r2SCAN shifted to the HSE06 gap with spin–orbit coupling gives ZnBeTe2 (I-42d) a theoretical optical absorption onset relative to Eg of 0.67 eV, a threshold energy for direct absorption of 10 per micrometer of 3.56 eV, a direct absorption coefficient at 589 nm of 0.00 per μm and a theoretical maximum power conversion efficiency of a 0.5 μm thick solar cell from direct absorption of 2.6 %.
r2SCAN+rVV10 gives orthorhombic InBa₂SbTe₅ (Cmc2₁) an electron effective mass of 0.23 m_0.